Calculated properties

HSE06 on r2SCAN geometries predicts that an O atom (of a hydroxyl; neighbours In at 2.20 Å (which has 4 O), In at 2.38 Å (6 O), In at 2.50 Å (5 O); H at 0.982 Å; 0.98 Å from the defect) at interstitial H (charge -1; as a hydroxyl; nearest metals Ga at 2.4 Å, In at 2.6 Å, In at 2.8 Å, Ga at 2.8 Å and In at 2.8 Å) in amorphous InGaZnO4 of low density (5.53 g/cm³) (remark: such values missed their lab check; a learned potential made the glass; the structure isn't a minimum in HSE06; metals trap two of the electrons, and in HSE06 such forms are almost never as stable as charge +1; includes a lasting rearrangement of the glass) has a quadrupole coupling C_Q of ¹⁷O of -5.01 MHz and a field-gradient asymmetry η of 0.72.